Ga₂AlN₂Sb in No. 156 was studied in SevenNet-0 (machine-learned potential), where its enthalpy of formation equals -0.36 eV per atom.